Computed values

PBEsol on HSE06 geometries run on 3C-SiC in F-43m, B–vacancy complex (B_Si–Va_Si), 3C polytype, charge -1, spin 1, about Cs symmetry, nucleus: B with 4 C at 1.66 to 1.79 Å, part of the defect, 4.96 Å from the atom with the most spin (remark: the ground state is unsure; may be spin-contaminated; the sign means little, as η is near 1) finished: ¹¹B nuclear quadrupole coupling eQV_zz/h = -0.58 MHz